DFT results

r2SCAN+rVV10 predicts that the reaction Si2H6 → SiH2(SiH3)* + H* (opening one of the surface's Si-Si bonds) on Si(100)-(2×1):Cl with one Cl per dimer atom (1.18 nm² periodic slab model) has a length of the new Si-Si bond in the product of 2.34 Å and a d(H–Si) of the new bond in the product of 1.50 Å.